Calculated properties

## single Sc_Al defect in the first atomic layer of IrAl(110) (Al/Ir termination)
rev-vdW-DF2 results
h_Sc above the clean-surface top atomic plane: 0.21 Å
off-centre displacement of the scandium atom: 0.21 Å
d_min(Sc–Ir): 2.72 Å
d_min(Sc–Al): 2.99 Å
QTAIM charge of Sc: 1.50 e
max. host atom displacement: 0.09 Å

## Sc_Al defect in the topmost plane of the Al-terminated (110) surface of Al3Ti
rev-vdW-DF2 results
h_Sc above the clean-surface top atomic plane: 0.43 Å
off-centre displacement of the scandium atom: 0.43 Å
d_min(Sc–Al): 2.82 Å
d_min(Sc–Ti): 3.06 Å
QTAIM charge of Sc: 1.08 e
max. host atom displacement: 0.15 Å

## substitutional Sc at the Co site 4.3 Å below the Co/Si-terminated CoSi(100) surface
rev-vdW-DF2 results
h_Sc above the clean-surface top atomic plane: -4.28 Å
off-centre displacement of the scandium atom: 0.08 Å
d_min(Sc–Si): 2.52 Å
d_min(Sc–Co): 2.57 Å
QTAIM charge of Sc: 1.26 e
max. host atom displacement: 0.31 Å

## Sc in place of one Al atom 4.1 Å below the Al/Co-terminated CoAl(110) surface
rev-vdW-DF2 results
h_Sc above the clean-surface top atomic plane: -4.08 Å
off-centre displacement of the scandium atom: 0.04 Å
d_min(Sc–Co): 2.51 Å
d_min(Sc–Al): 2.85 Å
QTAIM charge of Sc: 1.26 e
max. host atom displacement: 0.11 Å